DFT results

C54 TiGe2(100) in No. 70, 6.3 Å thick film | GGA-PBE | density of states within about 0.2 eV of the Fermi level: 0.910 states/eV per atom
hcp La(10-10) in No. 194, 9.5 Å thick film | LDA | density of states within about 0.2 eV of the Fermi level: 1.881 states/eV per atom
β-Hg in I4/mmm, (110) surface, 13.4 Å film | LDA | density of states within about 0.2 eV of the Fermi level: 0.230 states/eV per atom
ordered HgS0.5Te0.5 in No. 160 | GGA-PBE | density of states within about 0.2 eV of the Fermi level: 0.072 states/eV per atom